formula & case & method & remark & kinetic energy of the scattered Ar [eV] & fraction of incident energy retained by the reflected Ar [%] & θ$_{out}$ of reflected Ar w.r.t. the surface normal [°] & angle between the incident and final velocities of the scattered Ar [°] \\
\hline
clean (100) surface of silicon with buckled dimers in a p(2×2) arrangement & one impact of a neutral 35 eV Ar atom, normal incidence, aimed 0.1 Å from the topmost Si atom, impact parameters 0.10 Å to top-layer Si and 1.82 Å to Si lying 1.4 Å below the top, slab temperature 0 K & r²SCAN molecular dynamics & not checked against measurements; one trajectory, not a mean & 1.11 & 3.2 & 24 & 156 \\
(0001) face of graphite & one impact of a neutral 14 eV Ar atom, θ$_{i}$ = 45° from the normal, impact parameters b$_{1}$ = 1.47 Å and b$_{2}$ = 0.92 Å (both top-layer C), T$_{s}$ = 0 K & r²SCAN molecular dynamics & not checked against measurements; one trajectory, not a mean & 6.10 & 43.5 & 58 & 77 \\